Calculated properties

## gaseous GeH2MeCl, name: chloro(methyl)germane
ωB97M-V//ωB97X-D3(BJ) results
cation energy change on optimisation from the neutral molecule's geometry: -0.60 eV

## tungsten [Im-3m, no. 229], Ge_W at the (112) CTB
RPBE on r2SCAN geometries results
remark: not checked against measurements
ΔE_seg (site adjacent to the fault plane, nearest position, negative = segregation favored): -0.046 eV
E_seg at the most stable site near the fault, negative for binding: -0.397 eV

## Hf0.5Zr0.5O2 in the tetragonal P42/nmc structure with Cr replacing 18.8% of the cations, charge-balanced by vacancies on 4.69% of the O sites, σ = 0, single SQS configuration, Hf13Zr13Cr6O61
HSE06 results
remark: not checked against measurements; the tetragonal cell is distorted, and is tetragonal only on average
average ion-clamped dielectric constant ε_∞: 4.54

## amorphous oxide of In and Zn in the atomic ratio 1:3, O atom (bonded to 1 In and 3 Zn; 3.21 Å from the defect) at an O vacancy holding two H (charge 0; as two H on metals; the missing O was bonded to 2 In and 2 Zn; nearest metals Zn at 1.9 Å, Zn at 2.3 Å, In at 2.4 Å, In at 2.6 Å and Zn at 2.7 Å)
HSE06 on r2SCAN geometries results
remark: such values missed their lab check; a learned potential made the glass; includes a lasting rearrangement of the glass
¹⁷O quadrupolar coupling constant C_Q: -1.91 MHz

## 4H-SiC:Te (P63mc, 0.781% of Si sites, [Te] = 3.8×10²⁰ cm⁻³), periodically repeated neutral dopants, h site coordinated by 4 C, r2SCAN lattice constants of the pristine host, site symmetry 3m, no SOC
TASK on r2SCAN geometries results
remark: not checked against measurements; another form is close in energy, and other methods may prefer it
change in VBM energy due to doping, with the host atom cores as reference: -0.014 eV
Bloch character retained by the valence band edge: 99 %
Te share of the VB edge: 0.2 %
CBM shift upon doping, with host-core alignment: 0.001 eV
spectral weight retained by the conduction band edge: 92 %
Te contribution to the conduction band minimum: 1.8 %

## the aqueous equilibrium [Ti(C2O4)(OH)2(H2O)2] ⇌ [Ti(C2O4)(OH)3(H2O)]⁻ + H⁺, ligand, in any protonation state: oxalate
r2SCAN-D4/SMD//B3LYP-D4 with no outer waters and a literature proton hydration energy results
remark: the same calculation in ωB97M-V/SMD missed its lab check; the method's mean absolute error on like measurements is 4.0 log units
ionisation constant pKa at 25 °C: 0.5

## interstitial H in amorphous In2O3, mean over sites
HISS results
remark: a learned potential made the glass; not checked against measurements; leaves out levels buried in the valence band, so may be too shallow; some of its traps are shallow in r2SCAN, and may ionise in a larger cell
filled Kohn-Sham defect level relative to the conduction band minimum (charge -1, as a hydroxyl beside two trapped electrons): -0.91 eV

## C on Si's site near the interface of SiO2 on the polar faces of 4H-SiC, 5.8 Å into the 4H-SiC from interface 1, the Si face, (0001), of 4H-SiC against SiO2, at a site bonded to 4 C
HSE06 results
remark: one site in one model; shallow levels aren't counted
most stable charge state from the VBM to the CBM of 4H-SiC: 0.00 e